Calculated properties

Stillinger-Weber (force field) gives the (010) monoclinic cadmium mercury sulfide CdHg2S3 surface (Cc, no. 9) (12.4 Å film) a surface formation energy of 0.79 J/m².
DFT-PBEsol predicts that the (100) tetragonal K2MgGeS4 surface (I-42m, no. 121) (11.4 Å film) has a surface formation energy of 0.26 J/m².
DFT (LDA) gives the (001) orthorhombic Ag-Cu compound Ag4Cu surface (Cmcm, no. 63) (8.0 Å film) (remark: doubtful: it includes the strain energy of another functional's geometry) a surface formation energy of 1.51 J/m².
r2SCAN+rVV10 gives the (10-10) hexagonal Ag2V3S6Se surface (P-62m, no. 189) (4.7 Å film) a surface formation energy of 1.23 J/m².
DFT-PBEsol gives the (110) tetragonal Pt-Au-Ag compound PtAu5Ag4 surface (P4/mmm, no. 123) (8.1 Å film) a surface formation energy of 1.30 J/m².
DFT-PBEsol predicts that the (110) surface of Ti3MoSi4 (Cmc21) (11.7 Å film) has a surface formation energy of 2.33 J/m².
DFT-HSE06 gives the (11-20) surface of HgSbAs (P3m1) (9.9 Å film) (remark: doubtful: it includes the strain energy of another functional's geometry) a surface formation energy of 0.09 J/m².
DFT-HSE06 predicts that the (110) surface of CaSc2Pt3 (P4/mmm) (9.2 Å film) (remark: doubtful: it includes the strain energy of another functional's geometry) has a surface formation energy of 1.05 J/m².
DFT-HSE06 predicts that the (001) monoclinic Sr-In-Al compound Sr2In2Al surface (C2/m, no. 12) (10.5 Å film) (remark: doubtful: it includes the strain energy of another functional's geometry) has a surface formation energy of 0.63 J/m².
SevenNet-l3i5 (machine-learned potential) gives the (010) orthorhombic Ca-La-Ni-Cu compound CaLaNiCu surface (Amm2, no. 38) (7.9 Å film) a surface formation energy of 0.70 J/m².
DFT-HSE06 gives the (11-20) surface of YScAu2Ge2 (P3m1) (8.7 Å film) (remark: doubtful: it includes the strain energy of another functional's geometry) a surface formation energy of 1.34 J/m².
DFT-r2SCAN gives the (10-10) trigonal silver chromium oxide Ag2CrO2 surface (P-3m1, no. 164) (5.0 Å film) a surface formation energy of 1.20 J/m².
DFT-PBEsol gives the (100) orthorhombic Al5P3Sb2 surface (Imm2, no. 44) (8.1 Å film) a surface formation energy of 0.75 J/m².
DFT-r2SCAN gives the (0001) hexagonal silver telluride Ag3Te surface (P63/mmc, no. 194) (9.5 Å film) a surface formation energy of 0.62 J/m².
PET-MAD-S 1.6 (machine-learned potential) predicts that the (001) monoclinic Rh-Pt-Pd compound RhPtPd4 surface (C2/m, no. 12) (12.6 Å film) has a surface formation energy of 2.24 J/m².
DFT-r2SCAN predicts that the (11-20) hexagonal calcium indium oxide Ca3InO surface (P63/mmc, no. 194) (10.2 Å film) has a surface formation energy of 0.96 J/m².
r2SCAN+rVV10 gives the (100) tetragonal TiCuGeSi surface (P4/nmm, no. 129) (7.2 Å film) a surface formation energy of 2.19 J/m².
r2SCAN+SOC predicts that the (010) monoclinic Sr-La-Ga compound SrLaGa2 surface (P21/m, no. 11) (8.7 Å film) (remark: doubtful: it includes the strain energy of another functional's geometry) has a surface formation energy of 0.90 J/m².
MEAM (force field) gives the (100) tetragonal Pt-Ni compound Pt3Ni surface (I4/mmm, no. 139) (3.8 Å film) a surface formation energy of 2.14 J/m².
mBEEF predicts that the (010) orthorhombic indium gallium aluminum antimonide InGaAl3Sb5 surface (Imm2, no. 44) (4.4 Å film) (remark: doubtful: it includes the strain energy of another functional's geometry) has a surface formation energy of 0.48 J/m².
HISS predicts that the (100) monoclinic Cu-Al compound Cu7Al3 surface (C2/m, no. 12) (12.8 Å film) (remark: doubtful: it includes the strain energy of another functional's geometry) has a surface formation energy of 1.73 J/m².
rev-vdW-DF2 predicts that the (001) surface of Ti5NbAl6 (Immm) (11.9 Å film) (remark: doubtful: it includes the strain energy of another functional's geometry) has a surface formation energy of 1.81 J/m².
PET-OMat-S (machine-learned potential) gives the (010) orthorhombic Fe-Ni-Al compound Fe5NiAl6 surface (Cmmm, no. 65) (6.0 Å film) a surface formation energy of 1.98 J/m².
SevenNet-l3i5 (machine-learned potential) gives the (001) monoclinic magnesium vanadium oxide MgV2O6 surface (C2/c, no. 15) (10.8 Å film) a surface formation energy of 0.67 J/m².